[PET-OMAD-S (machine-learned potential)] chalcopyrite AgAlS2: average lattice thermal conductivity at 300 K = 1.184 W/m·K, κL perpendicular to c at 300 K = 1.175 W/m·K, c-axis component of the lattice thermal conductivity tensor at 300 K = 1.200 W/m·K, Tr(κL)/3 at 300 K with zero isotopic mass variance = 1.188 W/m·K
[CHGNet 0.3.0 (machine-learned potential)] Ba2RuZnO6 (space group Fm-3m), uniaxially strained by -2% along [111] (remark: not the ground state; without LO-TO splitting): highest Γ-point phonon frequency = 676 cm-1
[HSE] Rb2N2F (space group C2/m): computed energy band gap = 0.0 eV
[GGA-PBEsol] ScPt2Zn3 (space group P6/mmm): computed energy band gap = 0.0 eV
[SevenNet-0 (machine-learned potential)] CaLaPd2As2 (space group P-3m1) (remark: without LO-TO splitting): highest Γ-point phonon frequency = 176 cm-1
[r²SCAN] CaHg2Zn2Te5 (space group R3m): calculated density = 5.901 g/cm^3, nearest-neighbor distance averaged over all atoms = 2.750 Å, unit-cell parameter a = 4.535 Å, unit-cell parameter c = 57.34 Å, mean Ca-site bond distance (CN = 4) = 3.002 Å
[r2SCAN+rVV10] W3Te5Se (space group Cm), in the unit cell of W3Te5S: nearest-neighbor distance averaged over all atoms = 2.635 Å, mean Se-site bond distance (CN = 3) = 2.532 Å
[HSE] Cu2AlGaS2Se2 (space group C2): calculated density = 4.545 g/cm^3, nearest-neighbor distance averaged over all atoms = 2.324 Å, unit-cell parameter a = 7.768 Å, b-axis length = 10.79 Å, unit-cell parameter c = 5.475 Å, interaxial angle β in the conventional cell = 134.8 °
[GGA-PBEsol] InGaY4P6 (space group Cm): enthalpy of formation = -0.9 eV per atom
[MACE-MPA-0 (machine-learned potential)] CaB2SiO6 (space group R-3), +2% isotropic strain within the (11-20) plane: mean atomic volume = 10 Å³/atom
[WC] GaVO4 (space group Cmcm): CBM effective mass = 2.75 mₑ
[TASK] Ra3SrTe4 (space group Cmmm): harmonic mean of the directional hole effective masses = 0.516 mₑ
[B3PW91] CsKAg2O4 (space group C2), -1% biaxial strain in the (001) plane: computed energy band gap = 3.1 eV
[PET-OMat-S (machine-learned potential)] Cs2AlVTe4 (space group C2): Voigt–Reuss–Hill shear modulus = 4.05 GPa, Young's modulus (Voigt–Reuss–Hill average) = 10.60 GPa, highest phonon frequency at q = 0 for the cell used in the calculation = 309.7 cm-1, energy of mixing ΔE_mix (reference states: CsVTe2 and CsAlTe2, both in space group C2/c) = 26.78 meV atom⁻¹, isotropic Poisson ratio (VRH) = 0.308, speed of sound (longitudinal, polycrystalline) = 1.889 km s⁻¹
[GGA-PBEsol] Y4ZrScZn6 (space group C2/m): lowest optical-branch frequency at the BZ center (negative for an imaginary mode) = 66.06 cm-1
[r²SCAN] LiZnSH (space group R-3m): lowest optical-branch frequency at the BZ center (negative for an imaginary mode) = 59.92 cm-1, direction-averaged optical dielectric constant = 4.563, static refractive index n(0) averaged over directions = 2.136, birefringence n∥ − n⊥ relative to the optic axis = -0.135